DFT results

We ran HSE06+D3(BJ) on Sc2Br2Cl (space group C2/m) and found that its calculated largest gap near EF is 1.175 eV and its calculated occupied-unoccupied gap is 1.175 eV.
We ran HSE06 on LaYAgAl (110) (space group F4̄3m, No. 216) (slab thickness = 10.4 Å) and found that its near-Fermi-level density of states (DOS, window half-width ≈ 0.2 eV) is 0.547 states/eV per atom.
When the Pb_Cu defect in 2H-YCuO₂ (sublattice concentration 1/8) is calculated with r2SCAN, the substitution energy E_sub is 1.7 eV.
When IrIn₃ (110) (space group Pnma, No. 62) (slab thickness = 13.9 Å) is calculated with r2SCAN, the average nearest-neighbor distance ⟨dNN⟩ is 2.730 Å, the film thickness measured between the outermost atomic centers is 12.60 Å and the shortest interatomic distance is 2.614 Å.
We ran PBEsol on TaMo₃ (100) (space group C2/m, No. 12) (slab thickness = 7.9 Å) and found that its near-Fermi-level density of states (DOS, window half-width ≈ 0.2 eV) is 0.964 states/eV per atom.
We ran TPSS on In₂Ag₁₂AlGa (space group I4/mmm, No. 139) and found that its formation energy from the elements is 0.0 eV per atom.
We ran HISS on a (110) slab of CuGeP₂ (thickness t ≈ 8 Å (ordered-cell indices), As substitution at the outermost P sites) (remark: doubtful) and found that its calculated min. direct gap is 0.464 eV.
We ran rVV10 on a two-dimensional structure of WMo₃ReS₁₀ (space group Cm, No. 8) (1 ML) and found that its formation energy from the elements is -0.7 eV per atom.